{"compound": "tetragonal NiPdFe2", "space_group": "#139", "method": "DFT (LDA)", "computed band gap [eV]": 0.0}
{"compound": "NaSrTa2O6", "space_group": "Cmmm", "system": "neutral O vacancy (site 1 of 3), 30-atom cell, from the pure elements", "method": "DFT-HSE06", "remark": "doubtful: it includes the strain energy of another functional's geometry", "formation energy [eV]": 6.7}
{"compound": "orthorhombic AuCuMn2Zr12", "space_group": "#65", "method": "DFT-PBEsol", "volume [Å³ per atom]": 19}
{"compound": "hexagonal GaAlFeTa6", "space_group": "#174", "method": "AM05", "density of states within about 0.4 eV of the Fermi level [states/eV per atom]": 0.643}
{"compound": "monoclinic HgNaCsTe2", "space_group": "#12", "system": "substitutional As impurity at the Te site (As_Te), 1 out of 12", "method": "DFT-HSE06", "computed widest gap near the Fermi level [eV]": 1.155, "computed gap between filled and empty levels [eV]": 1.155, "net spin moment of the cell [μB]": 1, "largest spin moment on one atom [μB]": 0.436}
{"compound": "monoclinic Al9Ni2", "space_group": "#14", "system": "neutral Al-on-Ni antisite defect (Al_Ni), supercell of 44 atoms", "method": "DFT-r2SCAN", "density of states within about 0.4 eV of the Fermi level [states/eV per atom]": 0.326}
{"compound": "monoclinic Pt3VS3Se5", "space_group": "#8", "system": "two-dimensional crystal, 1 ML", "method": "DFT-r2SCAN", "remark": "doubtful", "electron affinity [eV]": 5.2}
{"compound": "(001) monoclinic WZn2O4 surface", "space_group": "#15", "system": "film 4.3 angstroms in thickness", "method": "DFT-PBEsol", "remark": "doubtful: the cells may differ in a second way, such as a distortion that only some of them made, so their differences needn't come from the stated change", "ionization energy [eV]": 5.2}
{"compound": "(001) monoclinic Ni8ScP2 surface", "space_group": "#12", "system": "film 20.2 angstroms in thickness", "method": "DFT-HSE06", "work function [eV]": 4.5}
{"compound": "Sn4GeS4Se6", "space_group": "Cm", "system": "sheet, 1 layer", "method": "HSE06+D3(BJ)", "remark": "doubtful: it includes the strain energy of another functional's geometry", "formation energy [eV per atom]": -0.3}
{"compound": "TiZrSe4", "system": "two-dimensional crystal", "method": "DFT-HSE06", "electron affinity [eV]": 5.2}
{"compound": "cubic Ni4ScMg", "space_group": "#216", "method": "DFT-HSE06", "density of states within about 0.4 eV of the Fermi level [states/eV per atom]": 0.465}